Calculated properties

r²SCAN+D4 run on GaS2 (P-1) finished: BTE-calculated LTC along the a axis at 300 K using r2SCAN = 11.35 W m⁻¹ K⁻¹, κph(300 K) parallel to b from the Peierls–Boltzmann equation at the r²SCAN level = 1.47 W m⁻¹ K⁻¹, κph ∥ c (300 K, BTE, r2SCAN) = 7.38 W m⁻¹ K⁻¹, r2SCAN BTE 4ph share of heat-carrying phonon scattering at T = 300 K = 15.7 %, phonon mean free path at 50% cumulative lattice thermal conductivity at 300 K (BTE, r2SCAN) = 28.9 nm, direction-averaged phonon thermal conductivity of the isotopically pure crystal at 300 K from the Boltzmann transport equation with r2SCAN = 6.74 W m⁻¹ K⁻¹
r²SCAN run on LaLuO3 (Pnma) finished: BTE-calculated LTC along the a axis at 300 K using r2SCAN = 2.82 W m⁻¹ K⁻¹, κph(300 K) parallel to b from the Peierls–Boltzmann equation at the r²SCAN level = 2.82 W m⁻¹ K⁻¹, κph ∥ c (300 K, BTE, r2SCAN) = 2.65 W m⁻¹ K⁻¹, phonon mean free path at 50% cumulative lattice thermal conductivity at 300 K (BTE, r2SCAN) = 36.0 nm, direction-averaged phonon thermal conductivity of the isotopically pure crystal at 300 K from the Boltzmann transport equation with r2SCAN = 2.77 W m⁻¹ K⁻¹, r2SCAN BTE 4ph share of heat-carrying phonon scattering at T = 300 K = 19.6 %
r²SCAN+rVV10 run on RbInTe2 (I4/mcm) finished: BTE-calculated LTC along the a axis at 300 K using r2SCAN = 1.01 W m⁻¹ K⁻¹, κph(300 K) parallel to b from the Peierls–Boltzmann equation at the r²SCAN level = 1.01 W m⁻¹ K⁻¹, κph ∥ c (300 K, BTE, r2SCAN) = 2.37 W m⁻¹ K⁻¹, phonon mean free path at 50% cumulative lattice thermal conductivity at 300 K (BTE, r2SCAN) = 15.8 nm, direction-averaged phonon thermal conductivity of the isotopically pure crystal at 300 K from the Boltzmann transport equation with r2SCAN = 1.47 W m⁻¹ K⁻¹, r2SCAN BTE 4ph share of heat-carrying phonon scattering at T = 300 K = 12.9 %
r²SCAN run on BaCaGe (Pnma) finished: BTE-calculated LTC along the a axis at 300 K using r2SCAN = 1.22 W m⁻¹ K⁻¹, κph(300 K) parallel to b from the Peierls–Boltzmann equation at the r²SCAN level = 1.49 W m⁻¹ K⁻¹, κph ∥ c (300 K, BTE, r2SCAN) = 1.31 W m⁻¹ K⁻¹, phonon mean free path at 50% cumulative lattice thermal conductivity at 300 K (BTE, r2SCAN) = 30.3 nm, direction-averaged phonon thermal conductivity of the isotopically pure crystal at 300 K from the Boltzmann transport equation with r2SCAN = 1.35 W m⁻¹ K⁻¹, r2SCAN BTE 4ph share of heat-carrying phonon scattering at T = 300 K = 7.6 %